Formula; Symmetry; Method; Result
ZrMnNi; Amm2, No. 38; r²SCAN; "resistivity–mean free path product along the worst axis 26.1 ×10⁻¹⁶ Ω m²; degree of spin polarization of the current 52 %"
YMg₂Ga₉; P4/mmm, No. 123; r²SCAN; resistivity–mean free path product along the worst axis 11.3 ×10⁻¹⁶ Ω m²
ordered BaGa₀.₅Al₁.₅; Pmm2, No. 25; r²SCAN; "resistivity–mean free path product along the worst axis 142 ×10⁻¹⁶ Ω m²; degree of spin polarization of the current 19 %"
HfRhAu₂; Cmcm, No. 63; r²SCAN; resistivity–mean free path product along the worst axis 22.3 ×10⁻¹⁶ Ω m²
Hf₆RuSb₂; P6̄2m, No. 189; r²SCAN; resistivity–mean free path product along the worst axis 51.7 ×10⁻¹⁶ Ω m²
CaAuIn₃; P2₁/m, No. 11; r²SCAN; resistivity–mean free path product along the worst axis 26.0 ×10⁻¹⁶ Ω m²
VSn₂; P6₂22, No. 180; r²SCAN; resistivity–mean free path product along the worst axis 41.2 ×10⁻¹⁶ Ω m²
La2CuZn2; C2/m; r²SCAN; resistivity–mean free path product along the worst axis 26.1 ×10⁻¹⁶ Ω m²
SrNiZn; C2/m; r²SCAN; resistivity–mean free path product along the worst axis 27.5 ×10⁻¹⁶ Ω m²
Zr₂V₃Fe; R3̄m, No. 166; r²SCAN; "resistivity–mean free path product along the worst axis 14.9 ×10⁻¹⁶ Ω m²; degree of spin polarization of the current 20 %"
LaY₂Co₉; R3̄m, No. 166; r²SCAN; "resistivity–mean free path product along the worst axis 21.2 ×10⁻¹⁶ Ω m²; degree of spin polarization of the current 57 %"
Mo₂Ni₉Zn; P4/mmm, No. 123; r²SCAN; "resistivity–mean free path product along the worst axis 25.6 ×10⁻¹⁶ Ω m²; degree of spin polarization of the current 24 %"